At the r²SCAN with a full core hole level, an O atom (neighbours Ga at 1.91 Å (which has 4 O), Ga at 1.93 Å (5 O), In at 2.05 Å (5 O); 1.44 Å from the defect) at an O vacancy (charge +2; the missing O was bonded to 1 In and 2 Ga; nearest metals Ga at 1.7 Å, Ga at 2.0 Å, In at 2.5 Å, Ga at 3.0 Å and Ga at 3.0 Å) in amorphous In-Ga mixed oxide with a molar In-to-Ga ratio of 1:2 (remark: such values missed their lab check; a learned potential made the glass) shows a shift of the onset of the O K-edge absorption (relative to the same atom without the defect) of 0.51 eV and a shift of the centroid of the O K-edge absorption (relative to the same atom without the defect) of -0.03 eV. At the HSE06 ΔSCF on r²SCAN geometries level, Lu on Hf's site next to interstitial Li in monoclinic HfO2 (P21/c) (charge 0, atom: Lu with 7 O at 2.20 to 2.31 Å and 1 Li at 2.59 Å, part of the defect) (remark: such values missed their lab check, which had only other elements) shows a core-level Lu 4d binding-energy shift (relative to Lu on Hf's site at charge -1) of 0.32 eV. At the r²SCAN level, antipolar orthorhombic Pbca HfO2 with a strontium cation fraction of 6.25% and a compensating oxygen-vacancy concentration of 3.12% of O sites (on a (111) polar-phase template at 0% epitaxial strain, in its own energetically favored orientation, one Hf30Sr2O62 quasirandom configuration) (remark: not checked against measurements) shows a shortest edge of the pseudocubic cell of 5.039 Å, a middle edge of the pseudocubic cell of 5.132 Å and a longest edge of the pseudocubic cell of 5.263 Å. At the RPBE//rev-vdW-DF2 level, the elementary step Si(CH3)2(OC(CH3)(CHC(CH3)(O)))* → Si(CH3)2* + acac* over Pt(111) (acac: acetylacetonate) (remark: not checked against measurements) shows a reaction energy (each species adsorbed separately) of 0.38 eV. According to r²SCAN ΔSCF on r²SCAN+rVV10 geometries, a C atom (in C8H13Pt; bonded to 3 H and Pt; C-Pt 2.01 Å) of reacted Pt(MeCp)Me3 (split into C8H13Pt (on Ge and Si) and CH3 (on Si)) on bare Si0.5Ge0.5(100), with buckled dimers (p(2×2)) (coverage 0.82 per nm²) (remark: not checked against measurements; one random arrangement of the alloy; other products may be lower; less sure, as electrons probably drifted into a level that the hole pulls down) has a core-level C 1s binding-energy shift (relative to C bonded to 3 H and Pt in gaseous Pt(MeCp)Me3) of 0.18 eV and a final-state (screening) part of the C 1s shift (relative to C bonded to 3 H and Pt in gaseous Pt(MeCp)Me3) of -1.90 eV. At the ωB97M-V/SMD//B3LYP-D4 level, the aqueous cleavage of the Ga-N bond of GaCl2(H2O)-NHGa(OH)2(H2O) (a cluster model of GaN) by HF2⁻ (3 further explicit waters, etchant at 1 mol/L, a path on which the metal first binds the new group) (remark: this method missed its lab check; the metal has fewer neighbors than in many solids, so may react far more easily than its film; the metal may hold too few waters; ωB97M-V's barriers on metals are below measured ones; forms with a further bridge, which can be much lower, were left out) shows a Gibbs energy barrier at 25 °C (largest rise from the reactants or any minimum reached first) of 51.4 kJ/mol and a log10 of the Eyring rate per bond in s⁻¹ (25 °C, 1 mol/L of etchant) of 3.8. According to PBEsol (partly with r²SCAN force constants) + T-matrix and Boltzmann transport, a Ce substitutional on Zn (Ce_Zn) in ZnInGaO4 (zinc indium gallium oxide) (R3m) (ordered structure, charge state +2, phonon-carrier scattering neglected, directionally averaged) (remark: the same calculation in r2SCAN missed its lab check on dopants that give free carriers; the defect's scattering is probably a little low; the real, disordered material conducts heat much less well) has a lattice thermal conductivity at 300 K (1e17 defects/cm³) of 22.7 W/(m K), a lattice thermal conductivity at 300 K (1e18 defects/cm³) of 22.4 W/(m K), a lattice thermal conductivity at 300 K (1e19 defects/cm³) of 20.1 W/(m K), a lattice thermal conductivity at 300 K (1e20 defects/cm³) of 13.5 W/(m K) and a lattice thermal conductivity at 300 K (1e21 defects/cm³) of 6.06 W/(m K). At the r²SCAN+rVV10 level, the band of the antisymmetric deformation of SiH3 bonded to Ge (2 modes per cell) at the reacting site after the step SiH4(g) → SiH3* + H* (at neighbouring atoms of two dimers in one row (bare Si and bare Ge)) on bare Si(001)-2×1 (A_cell = 2.4 nm²) (remark: not checked against measurements; the product may have lower forms) shows an infrared intensity (per cell, field normal to the surface) of 1.6 km/mol. According to HSE06 + one-dimensional multiphonon theory, a P substitutional on Al (P_Al) in w-AlN (net magnetization 1 μB (q = +1), 0 μB (q = 0), metastable geometry for q = 0) (remark: one charge is never the lowest (negative U); the carrier changes its orbital on the way; one vibration describes it poorly; from an extrapolated curve; depends on where the coupling is taken; such values missed their lab check badly, and real capture can be far faster) has a direct multiphonon capture cross-section at 300 K (hole capture at charge 0) of 1.1e-21 cm², a direct multiphonon capture cross-section at 150 K (hole capture at charge 0) of 5e-22 cm², a direct multiphonon capture cross-section at 450 K (hole capture at charge 0) of 3.4e-21 cm², a direct multiphonon capture coefficient at 300 K (hole capture at charge 0) of 1e-14 cm³/s and an activation energy of the capture cross-section near 300 K (hole capture at charge 0) of 0.06 eV. According to r²SCAN, heavily oxygen-doped AlN (P63mc, 6.25% of the nitrogen replaced, 3.0×10²¹ dopant atoms/cm³) (regularly spaced neutral dopants, constrained to the pristine r2SCAN cell) (remark: not checked against measurements) has a change from spin-orbit coupling in the Fermi level's depth in the band (undoped host with as many electrons in rigid bands) of 0.000 eV. According to rev-vdW-DF2, a MoS2/WS2/MoS2 trilayer with a 3R-type lower interface and a 2H-type upper interface (AbA BcB CbC) (site order bottom to top, uppercase = anion, coherently strained layers) (remark: not checked against measurements; this method probably binds layers somewhat too strongly) has an interlayer binding energy (per interface) of 22.56 meV/Å². According to r²SCAN, Si migration by the vacancy mechanism in ScAl (Pm-3m) (starting from Si on Sc's site and a vacancy of Sc, whose lowest pair has Si moved to Al's site) (remark: not checked against measurements; the whole cell distorts, so it may depend on the cell's size; activation energies built on it missed their lab check) has a migration barrier (in all three dimensions) of 1.39 eV and a top of the highest hop in which the guest moves (above the lowest guest-vacancy pair) of 1.39 eV. At the r²SCAN level, C_Si at the C core of the vacancy-type Frank partial in SiC (P63mc) (4H, 1/4[0001] Burgers vector, ⟨11-20⟩ line, (0001) fault, lowest core configuration found, one defect per 12.3 Å of dislocation line) (remark: this method missed its lab check in Si) shows a binding energy to the dislocation (positive if they attract, Fermi level 0.57 eV above the valence band) of 2.72 eV and a binding energy to the dislocation (positive if they attract, Fermi level 1.74 eV above the valence band) of 2.05 eV. At the harmonic transition-state theory on r²SCAN+rVV10//rev-vdW-DF2 level, the reaction Ru(chd)(CO)3* → Ru(chd)(CO)2* + CO* on Ru(10-15) (chd: 1,3-cyclohexadiene) (remark: the same calculation in rev-vdW-DF2 missed its lab check on barriers; the barrier may be far too high, as the path may not begin at the reactant's lowest pose; it probably has a faster way to split) shows a log10 of the forward rate constant in s⁻¹ (200 °C) of 7.5, a log10 of the forward rate constant in s⁻¹ (300 °C) of 8.2 and a log10 of the forward rate constant in s⁻¹ (400 °C) of 8.8. According to HSE06-D3(BJ) on r²SCAN+rVV10 geometries, monolayer PtS2 on a polar monolayer of CuBiP2S6 (√3×√3 on 1×1 cells, rotated by 30°, the polar layer strained to fit, the polar layer's dipole towards PtS2, which lies on its side with the Cu) (remark: not checked against measurements) has an electrostatic potential step (vacuum above minus below) of 0.220 V. At the r²SCAN level, an O atom (bonded to 3 Zn; to 4 Zn without the defect; 3.97 Å from the defect) at interstitial H (charge +1; as a hydroxyl; nearest metals Zn at 2.4 Å, Zn at 2.4 Å, Zn at 2.5 Å, Ga at 2.6 Å and Zn at 2.6 Å) in amorphous InGaZnO_x (In/Ga/Zn molar ratio 1/3/6) (remark: such values missed their lab check; a learned potential made the glass) shows a quadrupole coupling C_Q of ¹⁷O of 2.88 MHz and a field-gradient asymmetry η of 0.56. According to rev-vdW-DF2, CH3CH(CH3)OH on Mo(110) with 2.7 preadsorbed CH2CHCH2 per nm² (lateral cell area: 1.12 nm²) has a shortest bond from adsorbate O to surface Mo of 2.40 Å, a longest C-C bond length within the adsorbate of 1.52 Å and a C-O bond length within the adsorbate of 1.46 Å. At the rev-vdW-DF2 level, an ordered monolayer of the phosphonic acid C11H25O3P (R-PO(OH)2 → RPO3H* + ½ H2, R = undecyl) on bare NiAl(110) (3.46 molecules per nm², 2 per cell) (remark: this kind of calculation missed its lab check; such tilts were far too large) shows a mean tilt of the tails from the surface normal of 49 degrees. According to HSE06, interstitial Zr inside the layer in free-standing monolayer ZrNCl (β) (remark: a further charge may be stable; a charge is only barely stable) has a most stable charge with Fermi level in mid gap of 2 e, a highest stable charge of 2 e and a lowest stable charge of 0.00 e. According to PBEsol, an individual Au adatom at the Re(0001) B-step with triangular microfacets (remark: the same calculation in r2SCAN+rVV10 missed its lab check on barriers) has a hopping barrier on the upper terrace of 0.195 eV, a hopping barrier along the step's foot of 0.541 eV, a barrier for descending the step by a hop, from its upper edge of 0.141 eV and a Ehrlich-Schwoebel barrier by a hop (descent saddle less terrace saddle) of -0.060 eV. According to r²SCAN, the Pt-Al compound PtAl2 (Fm-3m) (fluorite type, uniaxial deformation normal to (110), transverse strains held at zero) has a true tensile stress (at 1.2% tensile strain) of 2.45 GPa, a true tensile stress (at 3% tensile strain) of 6.00 GPa, a true tensile stress (at 6% tensile strain) of 11.5 GPa, a true tensile stress (at 9% tensile strain) of 16.3 GPa, a true tensile stress (at 12% tensile strain) of 20.2 GPa and a true tensile stress (at 15% tensile strain) of 23.0 GPa. At the ωB97M-V/SMD//B3LYP-D4 level, the first intermediate in the aqueous cleavage of the Si-N bond of SiF2-NH in the ring SiF2NH(SiH2NH) (a cluster model of silicon nitride) by H3PO4 (3 further explicit waters, etchant at 1 mol/L, associative path; at this point: adduct) shows a Si-N Wiberg bond order (bond to the leaving group) of 0.70, an intrinsic atomic orbital charge on the central Si of 1.89 e, an intrinsic atomic orbital charge on the leaving N of -1.17 e and a Si-O Wiberg bond order (new bond) of 0.38. At the transition-state theory with Eckart tunneling on ωB97M-V//ωB97X-D3(BJ) level, CuH(acac)(OH) formation from Cu(acac) and H2O via gas-phase oxidative addition (acac: acetylacetonate) (remark: this method missed its lab check on rates; in ωB97M-V at 300 °C it's limited by the product's own Gibbs energy, so only an upper bound; a species has a lower, rearranged form; may be far slower at low pressure) shows a log10 of the reaction probability per collision (100 °C, high-pressure limit) of -20.2, a log10 of the reaction probability per collision (200 °C, high-pressure limit) of -16.8, a log10 of the reaction probability per collision (300 °C, high-pressure limit) of -14.6 and a log10 of the reaction probability per collision (400 °C, high-pressure limit) of -13.0. At the r²SCAN level, the Ca–N complex (Ca_Ga–N_O) in monoclinic Ga2O3 (charge +3, at a 6-fold site of Ga and a 3-fold site of O, C1 symmetry, atom: the defect's N, with 2 O as neighbours) shows a bond angle O-N-O of 109 degrees.